DFT results

Compound & Space group & Functional & Remark & Hole effective mass (harmonic mean over directions) [mₑ] \\
\hline
Cs$_2$HfCl$_4$Br$_2$ & I4/mmm & DFT (r2SCAN) & doubtful & 1.596 \\
ordered Mg$_{0.75}$Hg$_{0.25}$S & P$\bar{4}$3m & rSCAN & - & 0.589 \\